Calculated properties

formula	symmetry	system	method	remark	result
WMoS2Te2	R3m	Bi-for-Mo substitution, 1/4 substitution	r2SCAN+rVV10	-	substitution energy E_sub 4.37 eV
Hf2ZrTi3Sn3	Amm2	-	BLYP	-	electronic density of states near the Fermi level (within about 0.4 eV) 0.790 states/eV per atom
Pt3TeSSe4	P3m1	neutral S monovacancy, 36-atom simulation cell	rVV10	-	electronic density of states near the Fermi level (within about 0.4 eV) 0.324 states/eV per atom
GeSbTe3	-	Se substituting for Sb in a sheet, 1 in 8	HSE12	-	WF 5.13 eV
CdO	Fm-3m	Se substituting for Cd, 1 in 16	DFT (PBEsol)	-	electronic density of states near the Fermi level (within about 0.4 eV) 0.069 states/eV per atom
Pb5SnS5Se	P3m1	Te substituting for Se, 1 in 4	DFT (r2SCAN)	-	substitution energy E_sub 0.51 eV
SnGe3C4	Cm	-	DFT (PBEsol)	doubtful: it relaxed to a cell whose proportions differ from the given one's by over 8%	average volume per atom 17.7 Å³ per atom
(100)-oriented In2AsSb surface	P4/nmm	8.5-Å-thick slab	DFT-LDA	doubtful: it includes the strain energy of another functional's geometry	γ_surf 0.50 J/m²
Pt3S3Te2Se	Cm	-	HSE06+D3(BJ)	-	average volume per atom 19.9 Å³ per atom
LaVO3	Pnma	Br-for-O substitution (5-fold site), 1/24 substitution	vdW-DF-cx	not the ground state	electronic density of states near the Fermi level (within about 0.4 eV) 0.461 states/eV per atom; near-E_F spin polarization 89.16 %; total magnetization of the cell 16.99 Bohr magnetons; max. atomic spin moment m_s 1.816 Bohr magnetons
Sr2Pd2Zn3	C2/m	-	HSEsol	-	electronic density of states near the Fermi level (within about 0.2 eV) 0.364 states/eV per atom
ZrSn2Se6	-	ultrathin sheet	DFT-LDA	-	ionization energy 6.27 eV